Simulation summary

TlFe2Cl6 (space group C2) was studied in r2SCAN+U+rVV10, where its Tl 6s electron count per atom (filled states) equals 2.0, its Tl 6s-band center vs. VBM (occupied states) equals -3.36 eV, its Tl 6p electron count per atom (filled states) equals 0.7, its Fe 3d electron count per atom (filled states) equals 6.0, its Fe 3d-band center vs. VBM (occupied states) equals -4.84 eV and its Cl 3p electron count per atom (filled states) equals 5.5.

CaPb3S4 (space group Cmmm) was studied in r2SCAN+rVV10, where its Pb 6s electron count per atom (filled states) equals 1.9, its Pb 6s-band center vs. VBM (occupied states) equals -7.48 eV, its Pb 6p electron count per atom (filled states) equals 1.5, its S 3p electron count per atom (filled states) equals 4.9 and its S 3p-band center vs. VBM (occupied states) equals -2.84 eV.